First-principles data

HfPd6Zn5 [Cmmm] | r2SCAN | energy of formation: -0.62 eV per atom
rhombohedral cobalt monoselenide (CoSe) [R-3m] | r2SCAN+rVV10 | energy of formation: -0.11 eV per atom [lab value: CoSe (P63/mmc): formation enthalpy -14.6 kcal/mol (298 K)]
MnTi2S4 [C2/m] | PBEsol | energy of formation: -1.30 eV per atom
orthorhombic MoSSe [Pnnm], nanosheet, 1-layer | rVV10 | energy of formation: -0.69 eV per atom
orthorhombic Cu4Pt4Au [Imm2] | r2SCAN | energy of formation: -0.10 eV per atom
Ba5As2P [Ama2] | r2SCAN | energy of formation: -1.21 eV per atom
monoclinic LaGa3 [C2/m] | HSE06 (remark: doubtful: it includes the strain energy of another functional's geometry) | energy of formation: -0.69 eV per atom
rhombohedral Y2Hf2Ir3 [R-3m] | HSE06 (remark: doubtful: it includes the strain energy of another functional's geometry) | energy of formation: -1.04 eV per atom
trigonal Ga2Al2NP3 [P3m1] | PBEsol | energy of formation: -0.43 eV per atom
triclinic KNa2YBrCl5 [P1] | LDA (remark: doubtful: it includes the strain energy of another functional's geometry) | energy of formation: -2.16 eV per atom
monoclinic ordered In0.5Ga1.5NSb [C2] | PBEsol | energy of formation: -0.03 eV per atom
orthorhombic In2BiS4 [Imma] | LDA (remark: doubtful: it includes the strain energy of another functional's geometry) | energy of formation: -0.56 eV per atom
kusachiite (bismuth cuprate) | PBEsol (remark: not the ground state) | energy of formation: -1.08 eV per atom
monoclinic V2MnBr6 [C2/m] | SOGGA (remark: not the ground state; doubtful: it includes the strain energy of another functional's geometry) | energy of formation: -0.87 eV per atom
orthorhombic ordered Ba0.5Sr0.5Sn2O3 [Amm2] | vdW-DF2 | energy of formation: -2.11 eV per atom
h-tungstia [P6/mmm] | PBEsol | energy of formation: -2.19 eV per atom [lab value: WO3 (monoclinic, P21/c): formation enthalpy -842.7 kJ/mol (298 K)]
hexagonal Sc3PtGa2Al3 [P-62m] | r2SCAN+D3(BJ)-ATM (remark: doubtful: it includes the strain energy of another functional's geometry) | energy of formation: -0.95 eV per atom
hexagonal GdNiAl [P-62m] | PBEsol | energy of formation: -0.59 eV per atom
tetragonal Hf2NbCN2 [I4mm] | PET-OMat-S (machine-learned potential) | energy of formation: -1.31 eV per atom
monoclinic HgGa2S2Se2 [C2] | PBEsol | energy of formation: -0.54 eV per atom
Al2Si2O7 [C2/m] | HSE06 | energy of formation: -2.94 eV per atom [lab value: Al2Si2O7 (metakaolinite): formation enthalpy -792.7 kcal/mol (298 K)]
hexagonal LaNi2In [P6_3/mmc] | r2SCAN | energy of formation: -0.37 eV per atom
monoclinic Sc5Bi3SbTe [Cm] | GAM (remark: doubtful: it includes the strain energy of another functional's geometry) | energy of formation: -0.27 eV per atom
monoclinic ordered LiIn2BiSe1.5S0.5 [C2] | PET-OMAD-S (machine-learned potential) | energy of formation: -0.50 eV per atom